First-principles data

When a (023)-oriented La₄NiN₂ surface in Cmcm, no. 63 is calculated with r2SCAN meta-GGA, the surface energy is 0.71 J/m2.
When a (111)-oriented Ba₄Ga₈Ge₁₅ surface in I-42m, no. 121 is calculated with r2SCAN meta-GGA (remark: may be polar), the surface energy is 0.88 J/m2.
When the (100) surface of BeGaB3O7 in C2221 is calculated with r2SCAN meta-GGA, the surface energy is 1.22 J/m2.
When a (001)-oriented TaWAu surface in P4/mmm, no. 123 is calculated with r2SCAN meta-GGA, the surface energy is 1.73 J/m2.
When the (201) surface of BaLa3Cu4O12 in Im-3 is calculated with r2SCAN meta-GGA, the surface energy is 1.41 J/m2.
We ran r2SCAN+U+rVV10 on a (0001)-oriented CuTaO₃ surface in R-3, no. 148 and found that its surface energy is 0.43 J/m2.
When a (100)-oriented Hf₂Ru₅Ga₂ surface in Cmcm, no. 63 is calculated with r2SCAN meta-GGA, the surface energy is 2.16 J/m2.
When the (001) surface of Cs2CrO4 in Pnma (no spin) is calculated with r2SCAN+U, the surface energy is 0.20 J/m2.
When the (011) surface of Ti3TaO3N in Pmm2 is calculated with r2SCAN meta-GGA, the surface energy is 2.19 J/m2.
When a (111)-oriented Na₂LiSb surface in F-43m, no. 216 is calculated with r2SCAN+rVV10 (remark: may be polar), the surface energy is 0.58 J/m2.
We ran r2SCAN meta-GGA on a (10-10)-oriented Ba₂Pt₃Ag₈Cd₆ surface in R-3m, no. 166 and found that its surface energy is 0.85 J/m2.
When the (110) surface of spinel ZnGa2O4 in Fd-3m is calculated with r2SCAN meta-GGA, the surface energy is 1.65 J/m2.
We ran r2SCAN+rVV10 on the (111) surface of NaIn3Se3 in Pnnm and found that its surface energy is 0.51 J/m2.
When a (301) slab of GaAs (gallium arsenide) in P4₂/mnm, no. 136 is calculated with r2SCAN meta-GGA, the surface energy is 0.57 J/m2. As measured, GaAs (F-43m) has a surface energy of 0.76 J/m² ((110) face, fracture surface energy).
When a (210)-oriented Cs₄Na₂La₂H₃F₉ surface in Pm-3m, no. 221 is calculated with r2SCAN meta-GGA (remark: perhaps lowered by a distortion), the surface energy is 0.34 J/m2.
When a (001)-oriented YHf₂ZrN₄ surface in P2₁/m, no. 11 is calculated with r2SCAN meta-GGA, the surface energy is 1.32 J/m2.
When the (001) surface of Lu2MnMo2O12 in Pbcn is calculated with r2SCAN meta-GGA, the surface energy is 0.55 J/m2.
When a (211)-oriented L12 Fe₃Ge surface is calculated with r2SCAN meta-GGA, the surface energy is 1.99 J/m2.
We ran r2SCAN+rVV10 on the (021) surface of SiTeSe in Cc and found that its surface energy is 0.57 J/m2.
When a (110)-oriented Ac₆AgS₄ surface in I4/mmm, no. 139 is calculated with r2SCAN+rVV10, the surface energy is 0.76 J/m2.
When a (001)-oriented indium antimonide-IV surface in Cmcm, no. 63 is calculated with RPBE, the surface energy is 0.14 J/m2.
When a (102)-oriented SrLaZnNbO₆ surface in P2₁, no. 4 is calculated with r2SCAN meta-GGA, the surface energy is 1.20 J/m2.
We ran r2SCAN meta-GGA on the (011) surface of K2Pt8P in Amm2 and found that its surface energy is 1.19 J/m2.
When a (100)-oriented LiWIn₂₆P₂₆ surface in F-43m, no. 216 is calculated with r2SCAN+rVV10 (remark: may be polar), the surface energy is 1.06 J/m2.
When a (0001) slab of CrSe₂ (chromium diselenide) in P-3m1, no. 164 is calculated with r2SCAN+rVV10, the surface energy is 0.27 J/m2.
We ran r2SCAN meta-GGA on the (100) surface of Nb6CuTe in Pm-3 and found that its surface energy is 1.90 J/m2.
We ran r2SCAN+rVV10 on a (102)-oriented RbCdBrCl₂ surface in P4/mbm, no. 127 and found that its surface energy is 0.33 J/m2.
We ran r2SCAN meta-GGA on the (10-11) surface of La3CuSiTe7 in P63 and found that its surface energy is 0.50 J/m2.
We ran r2SCAN meta-GGA on a (0001)-oriented Pd₂Bi₃ surface in P6₃/mmc, no. 194 and found that its surface energy is 0.45 J/m2.
We ran r2SCAN meta-GGA on a (210)-oriented NiZnAs surface in P-42m, no. 111 (NSP calculation) and found that its surface energy is 0.79 J/m2.
We ran r2SCAN+rVV10 on the (0001) surface of GaTi4Se8I in R3m and found that its surface energy is 0.06 J/m2.
When the (010) surface of Tl2SiO5 in Pnnm is calculated with r2SCAN meta-GGA, the surface energy is 0.65 J/m2.